DFT results

Formula	Case	Theory	Remark	Result
amorphous InGaZnO$_4$ (a-InGaZnO$_4$)	Zn atom (bonded to 4 O and 1 H; to 4 O without the defect; 2.02 Å from the defect) at interstitial H (charge -1; as H on metal; nearest metals In at 1.8 Å, Zn at 2.0 Å, In at 2.2 Å, In at 2.7 Å and Zn at 2.8 Å)	LAK on r2SCAN geometries	such values missed their lab check; a learned potential made the glass; usually not the lowest form at this charge	C_Q (e²qQ/h) of ⁶⁷Zn 24.4 MHz
amorphous In-Ga-Zn oxide (In:Ga:Zn = 2:1:1)	Zn atom (bonded to 4 O at 1.88 to 2.00 Å), defect-free, quenched sample 4	r2SCAN with semicore states	such values missed their lab check; a learned potential made the glass	C_Q (e²qQ/h) of ⁶⁷Zn 16.6 MHz
amorphous indium gallium zinc oxide with an atomic ratio of In:Ga:Zn = 1:1:2	Zn atom (bonded to 4 O at 1.91 to 2.05 Å), pristine, quenched model 5	LAK on r2SCAN geometries	such values missed their lab check; a learned potential made the glass; the sign means little, as η is near 1	C_Q (e²qQ/h) of ⁶⁷Zn -10.4 MHz
amorphous In-Zn oxide (In:Zn = 1:3)	Zn atom (bonded to 4 O at 1.96 to 2.17 Å), defect-free, quenched sample 4	r2SCAN with semicore states	such values missed their lab check; a learned potential made the glass	C_Q (e²qQ/h) of ⁶⁷Zn 25.1 MHz
amorphous indium gallium zinc oxide with an atomic ratio of In:Ga:Zn = 5:1:6	Zn atom (bonded to 4 O; 2.38 Å from the defect) at interstitial H (charge +1; as a hydroxyl; nearest metals Zn at 2.4 Å, Zn at 2.4 Å, In at 2.5 Å, Zn at 2.8 Å and In at 2.9 Å)	r2SCAN	such values missed their lab check; a learned potential made the glass	C_Q (e²qQ/h) of ⁶⁷Zn -15.2 MHz; asymmetry η$_Q$ of the quadrupole coupling tensor 0.68
amorphous indium gallium zinc oxide with an atomic ratio of In:Ga:Zn = 3:1:1	Zn atom (bonded to 4 O; 3.64 Å from the defect) at an O vacancy holding one H (charge +1; as H on metal; the missing O was bonded to 2 In and 1 Zn; nearest metals In at 1.9 Å, In at 2.2 Å, Zn at 3.0 Å, Ga at 3.2 Å and In at 3.7 Å)	HSE06 on r2SCAN geometries	such values missed their lab check; a learned potential made the glass; includes a lasting rearrangement of the glass; the sign means little, as η is near 1	C_Q (e²qQ/h) of ⁶⁷Zn -21.5 MHz
amorphous In-Zn mixed oxide with a molar In-to-Zn ratio of 1:5	Zn atom (bonded to 4 O at 1.87 to 2.08 Å), pristine, quenched model 1	LAK on r2SCAN geometries	such values missed their lab check; a learned potential made the glass	C_Q (e²qQ/h) of ⁶⁷Zn 27.1 MHz
amorphous Ga-Zn mixed oxide with a molar Ga-to-Zn ratio of 1:5	Zn atom (bonded to 3 O and 1 H; to 3 O without the defect; 1.73 Å from the defect) at interstitial H (charge -1; as H on metal; nearest metals Zn at 1.6 Å, Zn at 1.7 Å, Zn at 3.2 Å, Zn at 3.2 Å and Zn at 3.2 Å)	r2SCAN	such values missed their lab check; a learned potential made the glass; usually not the lowest form at this charge	C_Q (e²qQ/h) of ⁶⁷Zn -20.1 MHz; asymmetry η$_Q$ of the quadrupole coupling tensor 0.75
amorphous In-Ga-Zn oxide (In:Ga:Zn = 1:1:4)	Zn atom (neighbours O at 1.87, 2.03 and 2.24 Å; H at 1.60 Å; nearest metal Ga at 2.69 Å; 1.6 Å from the defect) at interstitial H (charge -1; as H on metal; nearest metals Zn at 1.6 Å, Zn at 1.7 Å, Zn at 2.9 Å, Ga at 3.2 Å and In at 3.5 Å)	r2SCAN	such values missed their lab check; a learned potential made the glass; usually not the lowest form at this charge; includes a lasting rearrangement of the glass	C_Q (e²qQ/h) of ⁶⁷Zn 30.7 MHz; asymmetry η$_Q$ of the quadrupole coupling tensor 0.85
amorphous indium gallium zinc oxide with an atomic ratio of In:Ga:Zn = 1:3:6	Zn atom (bonded to 5 O at 1.95 to 2.31 Å), pristine, quenched model 2	r2SCAN	such values missed their lab check; a learned potential made the glass; the sign means little, as η is near 1	C_Q (e²qQ/h) of ⁶⁷Zn -11.3 MHz; asymmetry η$_Q$ of the quadrupole coupling tensor 0.92
amorphous indium gallium zinc oxide with an atomic ratio of In:Ga:Zn = 2:2:1	Zn atom (bonded to 5 O at 1.89 to 2.22 Å), pristine, quenched model 6	r2SCAN	such values missed their lab check; a learned potential made the glass; the sign means little, as η is near 1	C_Q (e²qQ/h) of ⁶⁷Zn -31.5 MHz; asymmetry η$_Q$ of the quadrupole coupling tensor 0.94
amorphous indium gallium zinc oxide with an atomic ratio of In:Ga:Zn = 5:1:3	Zn atom (bonded to 4 O; 3.45 Å from the defect) at an O vacancy (charge +2; the missing O was bonded to 1 Ga and 2 Zn; nearest metals Zn at 2.4 Å, Ga at 2.5 Å, Zn at 2.7 Å, Zn at 3.0 Å and Zn at 3.4 Å)	r2SCAN	such values missed their lab check; a learned potential made the glass; includes a lasting rearrangement of the glass	C_Q (e²qQ/h) of ⁶⁷Zn 25.3 MHz; asymmetry η$_Q$ of the quadrupole coupling tensor 0.53
amorphous In-Zn oxide (In:Zn = 5:1)	Zn atom (neighbours O at 1.93, 1.95 and 1.95 Å; H at 1.71 Å; nearest metal In at 2.92 Å; 1.71 Å from the defect) at an O vacancy holding one H (charge +1; as H on metal; the missing O was bonded to 1 In and 2 Zn; nearest metals In at 1.8 Å, Zn at 2.1 Å, Zn at 2.7 Å, In at 3.6 Å and In at 3.6 Å)	r2SCAN	such values missed their lab check; a learned potential made the glass	C_Q (e²qQ/h) of ⁶⁷Zn -19.3 MHz; asymmetry η$_Q$ of the quadrupole coupling tensor 0.76
amorphous indium gallium zinc oxide with an atomic ratio of In:Ga:Zn = 3:1:2	Zn atom (bonded to 4 O at 1.91 to 2.15 Å), pristine, quenched model 2	LAK on r2SCAN geometries	such values missed their lab check; a learned potential made the glass	C_Q (e²qQ/h) of ⁶⁷Zn 27.8 MHz
amorphous indium gallium zinc oxide with an atomic ratio of In:Ga:Zn = 1:2:1	Zn atom (bonded to 4 O; 2.45 Å from the defect) at interstitial H (charge -1; as a hydroxyl; nearest metals Zn at 2.4 Å, Ga at 2.5 Å, Zn at 2.6 Å, Ga at 2.7 Å and Zn at 2.7 Å)	LAK on r2SCAN geometries	such values missed their lab check; a learned potential made the glass; it may ionize in a larger cell; metals trap two of the electrons, and in HSE06 such forms are almost never as stable as charge +1	C_Q (e²qQ/h) of ⁶⁷Zn 17.1 MHz
amorphous Ga-Zn mixed oxide with a molar Ga-to-Zn ratio of 1:1	Zn atom (bonded to 4 O; 3.50 Å from the defect) at an O vacancy holding one H (charge +1; as H on metal; the missing O was bonded to 1 Ga and 3 Zn; nearest metals Zn at 1.7 Å, Zn at 1.8 Å, Zn at 2.6 Å, Ga at 3.2 Å and Ga at 3.2 Å)	LAK on r2SCAN geometries	such values missed their lab check; a learned potential made the glass; includes a lasting rearrangement of the glass	C_Q (e²qQ/h) of ⁶⁷Zn 20.8 MHz
amorphous indium gallium zinc oxide with an atomic ratio of In:Ga:Zn = 4:2:3	Zn atom (bonded to 5 O; to 4 O without the defect; 3.79 Å from the defect) at an O vacancy holding one H (charge -1; as H on metal; the missing O was bonded to 1 In, 1 Ga and 1 Zn; nearest metals Zn at 1.8 Å, In at 1.8 Å, In at 2.8 Å, In at 2.9 Å and Ga at 3.1 Å)	LAK on r2SCAN geometries	such values missed their lab check; a learned potential made the glass; metals trap two of the electrons, and in HSE06 such forms are almost never as stable as charge +1	C_Q (e²qQ/h) of ⁶⁷Zn 14.4 MHz
amorphous indium gallium zinc oxide with an atomic ratio of In:Ga:Zn = 10:1:1	Zn atom (bonded to 5 O; 2.29 Å from the defect) at interstitial H (charge -1; as a hydroxyl; nearest metals Zn at 2.3 Å, Ga at 2.4 Å, In at 2.6 Å, In at 2.6 Å and In at 2.9 Å)	HSE06 on r2SCAN geometries	such values missed their lab check; a learned potential made the glass; it may ionize in a larger cell; metals trap two of the electrons, and in HSE06 such forms are almost never as stable as charge +1; includes a lasting rearrangement of the glass	C_Q (e²qQ/h) of ⁶⁷Zn -29.4 MHz
amorphous In-Ga-Zn oxide (In:Ga:Zn = 1:3:2)	Zn atom (bonded to 5 O; 3.94 Å from the defect) at an O vacancy holding one H (charge -1; as H on metal; the missing O was bonded to 1 In and 2 Ga; nearest metals Ga at 1.8 Å, Ga at 2.0 Å, Ga at 2.8 Å, In at 3.0 Å and Zn at 3.3 Å)	HSE06 on r2SCAN geometries	such values missed their lab check; a learned potential made the glass; metals trap two of the electrons, and in HSE06 such forms are almost never as stable as charge +1; includes a lasting rearrangement of the glass	C_Q (e²qQ/h) of ⁶⁷Zn -14.3 MHz
amorphous In-Zn oxide (In:Zn = 1:1)	Zn atom (bonded to 4 O at 1.87 to 2.17 Å), defect-free, quenched sample 4	HSE06 on r2SCAN geometries	such values missed their lab check; a learned potential made the glass; the sign means little, as η is near 1	C_Q (e²qQ/h) of ⁶⁷Zn 23.8 MHz
amorphous Ga-Zn mixed oxide with a molar Ga-to-Zn ratio of 5:1	Zn atom (bonded to 4 O; 3.23 Å from the defect) at interstitial H (charge -1; as H on metal; nearest metals Zn at 1.7 Å, Ga at 1.7 Å, Zn at 3.1 Å, Ga at 3.2 Å and Zn at 3.2 Å)	LAK on r2SCAN geometries	such values missed their lab check; a learned potential made the glass; usually not the lowest form at this charge; includes a lasting rearrangement of the glass	C_Q (e²qQ/h) of ⁶⁷Zn -13.1 MHz
amorphous In-Ga-Zn oxide (In:Ga:Zn = 2:1:3)	Zn atom (bonded to 4 O at 1.92 to 1.98 Å), defect-free, quenched sample 1	LAK on r2SCAN geometries	such values missed their lab check; a learned potential made the glass	C_Q (e²qQ/h) of ⁶⁷Zn 11.8 MHz
amorphous Ga-Zn mixed oxide with a molar Ga-to-Zn ratio of 1:2	Zn atom (bonded to 4 O; 3.83 Å from the defect) at an O vacancy holding one H (charge +1; as H on metal; the missing O was bonded to 4 Zn; nearest metals Zn at 1.8 Å, Zn at 2.0 Å, Zn at 2.5 Å, Zn at 3.0 Å and Ga at 3.0 Å)	HSE06 on r2SCAN geometries	such values missed their lab check; a learned potential made the glass	C_Q (e²qQ/h) of ⁶⁷Zn -6.4 MHz
amorphous In-Zn oxide (In:Zn = 1:2)	Zn atom (bonded to 4 O at 1.94 to 2.07 Å), defect-free, quenched sample 1	r2SCAN with semicore states	such values missed their lab check; a learned potential made the glass	C_Q (e²qQ/h) of ⁶⁷Zn 21.4 MHz